First-principles data

MgO (magnesium monoxide) in Fm-3m, tensile axis ∥ [100], all other σ_ij = 0
functional: DFT (r2SCAN)
strain energy at 1% tensile strain: 0.8 meV/atom
strain energy at 2.5% tensile strain: 4.4 meV/atom
strain energy at 5% tensile strain: 16.0 meV/atom
strain energy at 7.5% tensile strain: 32.4 meV/atom
strain energy at 10% tensile strain: 52.1 meV/atom

NiSi (nickel monosilicide) in Pnma, MnP-type, b < a < c, (001)[010] shear, all other stress components relaxed
functional: DFT (r2SCAN)
strain energy at 10.9% shear strain: 45.5 meV/atom
strain energy at 11.4% shear strain: 48.4 meV/atom
strain energy at 12.2% shear strain: 53.9 meV/atom
strain energy at 14% shear strain: 64.0 meV/atom